Simulation summary

Compound  Symmetry  System  Theory  Remark  Result
AlAs  F-43m, no. 216  recoiling Al atom, single 29.7 eV recoil along [-1 0.15 0.55] in a 144-atom cell at 0 K, 4-fold As coordination, launched 46° from the vector to a bonded neighbour, initial line of flight passing 1.1 Å from the As atom 4.6 Å ahead  r²SCAN molecular dynamics  -  excess potential energy over the defect-free crystal at t = 405.86 fs 18.64 eV; excess potential energy over the defect-free crystal at t = 609.39 fs 17.02 eV
fluorinated α-Al2O3 (0001) surface with an F coverage of 10.2 nm⁻²  -  reaction Al(THF)2* + 3 F* → Al vacancy + AlF3(THF)2(g) at a top Al atom (originally bonded to 3 F and 3 O), reconstructed surface, 1.37 nm² cell  ωB97M-V//r²SCAN+rVV10  not checked against measurements; a state may be metastable; the surface has many rebuilt forms, and lower ones may exist  energy cost of releasing the etch product from the surface into the gas phase 5.02 eV
Hf(C5H5)(N(CH3)2)3* decomposition to Hf(N(CH3)2)3* and C5H5* on the Hf/N-terminated HfN(100) slab  -  -  r²SCAN+rVV10//rev-vdW-DF2  this method puts whole depositions too far uphill  energy change of the surface reaction, each species adsorbed on its own -1.03 eV
polar orthorhombic (Pca21) ZrO2 with Sr on 3.12% of the cation sites, compensating vacancies on 1.56% of the O sites and uncompensated vacancies on 1.56% of the O sites  -  stress-free, one quasi-random Zr31SrO62 cell, single domain, axis 1 the long one and 3 along the polarization as counted from fluorite  PBEsol  not checked against measurements  elastic modulus C44 76 GPa; elastic modulus C55 76 GPa; elastic modulus C66 104 GPa
bare Ru(0001)  -  Cl atom (bonded to 3 Ru of the surface; one of 2 alike) of reacted WCl6 (split into Cl4W (on Ru) and 2 × Cl (on Ru)), coverage 0.99 per nm²  RPBE ΔSCF on r²SCAN+rVV10 geometries  its lab check passed, but had no case like this; other products may be lower  Cl 2p3/2 binding energy (referenced to the Fermi level, calibrated to one measured line) 198.88 eV
ordered Hf0.5Zr0.5O2  Pc, no. 7  complex formed by a nitrogen atom occupying an oxygen lattice site and an yttrium atom occupying a hafnium lattice site (N_O–Y_Hf), polar orthorhombic phase, Hf and Zr in alternate (001) planes, charge +3, spin 1/2, on the O site with 2 Hf and 1 Zr at a mean 2.11 Å, about C1 symmetry, nucleus: Hf with 7 O at 2.07 to 2.34 Å, 3.19 Å from the atom with the most spin  PBEsol on HSE06 geometries  -  local spin population from Voronoi analysis 0.009 electrons
C replacing O, plus added H, near the interface of an amorphous HfO2 layer on amorphous In3GaZn2O8  -  distance from interface 1 into the amorphous In3GaZn2O8: 2.5 Å  r2SCAN  one site in one model; one charge is only metastable; the passivant doesn't stay bonded at the defect; includes a wider rearrangement of the stack; its depth differs with its charge; the same calculation in HSE06 missed its lab check  defect level (+5/+4) above EV of a-In3GaZn2O8 3.44 eV; defect level (+3/+2) above EV of a-In3GaZn2O8 2.41 eV
InGaZnO4  P2/m, no. 10  complex formed by an aluminum atom occupying a gallium lattice site and a gallium-site vacancy (Al_Ga–V_Ga), ordered-cation model, N↑ − N↓ equivalent to 1 μB at q = 0 and 0 μB at q = -1  DD-r²SCAN  one charge is never the lowest (negative U); such barriers missed their lab check, and real ones can be far lower  classical activation energy for electron capture at charge 0, from the CC diagram 0.00 eV; Marcus electron-capture barrier, q = 0 0.00 eV; activation barrier for capture of a hole at charge -1, Marcus model 0.12 eV